compound; symmetry; method; remark; result
TaRuSn2Zr12O32; I-42m; hybrid DFT (HSE06); -; calculated band gap 2.83 eV
BaMgSbF; P4/nmm; the study of doping limits (r²SCAN+rVV10, against HSE06's band edges); -; "p-type doping limit above the valence-band top 0.02 eV; n-type doping limit below the conduction-band bottom -0.23 eV"
Co4Zr12As13; P-3m1; DFT (r2SCAN); the magnetic order is undecided; net magnetic moment 0.04 μB/atom
Ta3O; C2/m; DFT (r2SCAN); -; net magnetic moment 0.00 μB/atom